## Ca2Ni2Ga3 (C2/m)
r2SCAN results
electron occupation of the 3d subshell per nickel atom: 8.9
occupied Ni 3d band center relative to the Fermi level: -1.90 eV
electron occupation of the 4s subshell per gallium atom: 1.3
occupied Ga 4s band center relative to the Fermi level: -6.57 eV
electron occupation of the 4p subshell per gallium atom: 2.7
occupied Ga 4p band center relative to the Fermi level: -2.93 eV

## orthorhombic CePtIn4 (Cmcm, #63)
r2SCAN results
electron occupation of the 5s subshell per indium atom: 1.1
occupied In 5s band center relative to the Fermi level: -5.75 eV
electron occupation of the 5p subshell per indium atom: 2.0
occupied In 5p band center relative to the Fermi level: -3.25 eV